Formula & Space group & System & Method & Remark & Result \\
\hline
TlNaCs$_{2}$F$_{6}$ & Fm$\bar{3}$m & Si$_{Tl}$, 1-in-4 replacement & r²SCAN & - & lattice constant a 8.979 Å; mean distance from the doped site to its 6 nearest neighbours 1.706 Å; change in volume per atom -0.426 % \\
Sn$_{4}$AuRb$_{3}$(100) surface & Pmmn & 10.6 Å thick film & HISS & - & calculated band gap 0.45 eV \\
Ag$_{2}$BaTe$_{2}$(010) surface & Pnma & 4.6 Å thick film & mBEEF & - & ionization potential 4.83 eV \\
ordered Cd$_{0.8}$Zn$_{0.2}$O & R3m & Ga$_{Zn}$, 1-in-4 replacement & vdW-DF3-opt2 & doubtful: it includes the strain energy of another functional's geometry & substitution energy -1.19 eV \\
NiPdSb(110) surface & F$\bar{4}$3m & 10.4 Å thick film & TM & - & work function 4.72 eV \\
Zn$_{3}$Se$_{2}$Te & P6$_{3}$mc & - & MACE-MPA-0 (machine-learned potential) & - & formation energy -0.62 eV/atom \\
AlNi$_{4}$Fe(100) surface & C2/m & 7.6 Å thick film & GGA-PBEsol & - & work function 4.62 eV \\
Zr2Ru3PdSi3 & Amm2 & (010) surface, 21.7 Å film & PET-OMAD-S (machine-learned potential) & - & surface energy 2.48 J/m2 \\
MgZrPd2 & P4/mmm & - & HSEsol & - & density of states within about 0.2 eV of the Fermi level 0.554 states/eV per atom; mean Fermi velocity 5.376 10⁵ m/s \\
Ti$_{2}$CoS$_{4}$(001) surface & C2/m & 5.1 Å thick film & r2SCAN+rVV10 & - & work function 5.14 eV \\
cubic CdCsCl$_{3}$ & Pm$\bar{3}$m & V$_{Cd}^{0}$, 40-atom cell, chemical potentials of the pure elements & r²SCAN & - & formation energy 5.58 eV \\
ordered BaCu$_{2}$Sn$_{0.5}$Ge$_{1.5}$ & P$\bar{4}$m2 & Cu$_{Ge}^{0}$ (4-fold site), cell size N$_{atoms}$ = 30 & r²SCAN & - & density of states within about 0.4 eV of the Fermi level 0.474 states/eV per atom \\
BiAgPd$_{4}$Ni$_{2}$ & P4/mmm & - & GGA-PBEsol & - & volume 14.9 Å³/atom \\
Fe$_{2}$BaSe$_{4}$ & I4/m & - & SevenNet-l3i5 (machine-learned potential) & not the ground state & volume 24.1 Å³/atom \\
ordered RhAsTe$_{0.25}$Se$_{0.75}$ & R3 & - & AM05 & doubtful: it includes the strain energy of another functional's geometry & formation energy -0.55 eV/atom \\
Co$_{3}$MoTi$_{4}$(110) surface & P4/mmm & 8.5 Å thick film & HSE & - & calculated band gap 0.00 eV \\
MgLa4Zn3 & Pmmm & Hf substituting for La (next to 6 La, 2 Mg and 6 Zn), 1 in 16 & vdW-DF3-opt1 & - & density of states within about 0.4 eV of the Fermi level 0.956 states/eV per atom \\
Ir$_{2}$HfMg(110) surface & P4/mmm & 4.5 Å thick film & SCAN+rVV10 & doubtful: it includes the strain energy of another functional's geometry & surface energy 2.31 J/m2 \\
Sn$_{3}$Rh$_{2}$RuMg$_{3}$ & P$\bar{6}$2m & Sn$_{Mg}^{0}$, 27-atom cell, chemical potentials of the pure elements & r2SCAN+SOC & doubtful: it includes the strain energy of another functional's geometry & formation energy 0.39 eV \\
K2HgTe2 & Ibam & Bi substituting for Te, 1 in 12 & DFT-LDA & - & net spin moment of the cell 1 μB; largest spin moment on one atom 0.791 μB \\
CdSiP2 & I-42d & Cu substituting for Cd, 1 in 8 & DFT-LDA & doubtful: it includes the strain energy of another functional's geometry & substitution energy 0.71 eV \\
Ge5Si3C2 & Imm2 & (100) surface, 3.6 Å film & DFT-LDA & - & calculated band gap 0.00 eV \\
KCsO & C2/m & - & r²SCAN & doubtful: it relaxed to a cell whose proportions differ from the given one's by over 8% & formation energy -1.10 eV/atom \\
CrTaN & P31m & - & r2SCAN+rVV10 & - & density of states within about 0.4 eV of the Fermi level 0.652 states/eV per atom \\